Computed values

Q: What does HSE06 hybrid DFT give for Ga_As near the Al2O3/cation-terminated In0.5Ga0.5As(001) interface (0.7 Å into the In0.5Ga0.5As from interface 2, the lower cation-terminated (001) face of In0.5Ga0.5As against Al2O3, at a site bonded to 2 Ga + 2 In) (remark: one site in one model; one charge is only metastable; includes a wider rearrangement of the stack; not converged with the cell's size; its depth differs with its charge; this method missed its lab check)?
A: The (0/-1) charge transition level above the VBM of In0.5Ga0.5As is 1.07 eV, the trap depth below the In0.5Ga0.5As conduction band edge, 0/-1 transition is -0.55 eV, the thermodynamic charge-state transition energy (0/-1) measured from the valence band top of amorphous Al2O3 is 3.00 eV, the CTL (0/-1) depth below the a-Al2O3 CBM is 2.44 eV, the (0/-2) charge transition level above the VBM of In0.5Ga0.5As is 0.91 eV and the trap depth below the In0.5Ga0.5As conduction band edge, 0/-2 transition is -0.39 eV.

Q: What does HSE06 hybrid DFT give for a P vacancy with added F near the interface of pseudomorphic In0.5Ga0.5As on InP(001) (2.3 Å into the InP from interface 1) (remark: one site in one model; includes a wider rearrangement of the stack; this method missed its lab check)?
A: The (+2/0) charge transition level above the VBM of In0.5Ga0.5As is 0.27 eV.